Simulation summary

## V$_2$AlC (space group P6$_3$/mmc), Pd$_\text{i}$
optB86b-vdW on r2SCAN geometries results
remark: not checked against measurements
solution energy (against bulk Pd): 1.94 eV

## gas-phase dissociative electron attachment e⁻ + Cu(nacnac)(PF3) → Cu(PF3) + nacnac⁻, nacnac: N,N'-dimethyl-2,4-pentanediiminato
ωB97M-V//ωB97X-D3(BJ) results
remark: not checked against measurements
thermochemical threshold energy at 0 K: 2.73 eV

## C on Ga's site with added H near the interface of Al2O3 on cation-terminated In0.5Ga0.5As(001), 2.9 Å into the In$_{0.5}$Ga$_{0.5}$As from interface 1, its upper cation-terminated (001) face against Al$_2$O$_3$
HSE06 results
remark: one site in one model; the defect moves or rebonds away from this site
net spin moment (charge state 0): 0.00 μB

## hydroxylated hexagonal La2O3(0001), with 10.0 OH per nm², Zr atom (in C9H24N3Zr; bonded to 3 N, and to 2 O of the surface) of the adsorbed product of the step O-H* + Zr(NEtMe)4 → O-Zr(NEtMe)3* + HNEtMe, coverage 0.83 per nm²
HSE06 ΔSCF on r2SCAN+rVV10 geometries results
remark: its lab check passed, but had no case like this; one of several forms of this termination; the surface is metastable, as it has a lower form; its calibration, in a metal, may not carry over; the product may have lower forms; a little less sure, as it converged slowly; less sure for a transition metal in a compound
core-level Zr 3d5/2 binding energy (from the vacuum level of the adsorbate-free surface, calibrated to one measured line): 184.02 eV